Q: What does HSE give for an Al atom (bonded to 2 O at 1.78 to 1.82 Å, 1 F at 1.88 Å and 1 As at 2.45 Å; bonded to the added F; 1.1 Å into the amorphous Al2O3 from the interface) at an O vacancy with added F (charge +1; 0.9 Å into the amorphous Al2O3 from the interface) in a stack of Al₂O₃/As-terminated In₀.₅Ga₀.₅As(001) (remark: one small model of the interface; the alloy is an ordered stand-in)?
A: The intrinsic-atomic-orbital (IAO) charge of Al (ground state) is 1.10 e.

Q: What does HSE give for an Al atom (bonded to 4 O at 1.74 to 1.80 Å; 2.5 Å from the defect's centre; 1.6 Å into the amorphous Al2O3 from the interface at the N face (000-1) of GaN) at an N vacancy (charge +3; 0.9 Å into the GaN from the interface at the N face (000-1) of GaN) in a stack of Al2O3 on GaN(0001) (remark: one small model of the interface; the glass has partly ordered)?
A: The intrinsic-atomic-orbital (IAO) charge of Al (ground state) is 1.35 e.